Simulation summary

Within HSE06, the RbUO3Cl(100) surface (P2_1/m) (Rb-terminated, with O beneath, from the bulk band edges) is found to have an IP of 6.7 eV.